DFT results

With MS0, we obtain for orthorhombic TiNb₂C in Pmn2₁, orthorhombic (remark: doubtful: it includes the strain energy of another functional's geometry) an excess enthalpy over a mechanical mixture of Pmmn Nb₃C and Pmmn Ti₃C of 4.619 meV atom⁻¹.